Simulation summary

We ran r²SCAN+rVV10 on RbCaAs (P4/nmm) (at 600 K) and found that its median mean free path (MFP) of heat-conducting phonons is 2.1 nm, its median speed of heat-carrying phonons is 1.8 km s⁻¹ and its median phonon lifetime (heat-carrying modes) is 1.4 ps.
We ran r²SCAN with spin–orbit coupling on holes in the valence band of YWN3 (Ama2) and found that its peak τ-scaled power factor σS²/τ at 300 K is 31 ×10¹⁰ W/(m K² s), its peak τ-scaled power factor σS²/τ at 600 K is 47 ×10¹⁰ W/(m K² s) and its peak τ-scaled power factor σS²/τ at 900 K is 51 ×10¹⁰ W/(m K² s).
We ran r²SCAN+rVV10 on Ca2ZnBiAs (P21/m) and found that its vibrational free energy at 50 K is 23 meV/atom, its vibrational free energy at 100 K is 17 meV/atom, its vibrational free energy at 200 K is -8 meV/atom, its vibrational free energy at 298 K is -45 meV/atom, its vibrational free energy at 600 K is -201 meV/atom and its vibrational free energy at 1000 K is -468 meV/atom.
We ran DFT (r2SCAN) on Pd2Zn (Pnma) and found that its electron-phonon resistivity at 300 K is 6.0 micro-ohm cm.